Simulation summary

Ag2Cu2O3 (I41/amd) by r2SCAN+U -> formation energy -0.55 eV per atom
BiGaO3 (Pm, #6) by optB86b-vdW -> formation energy -1.66 eV per atom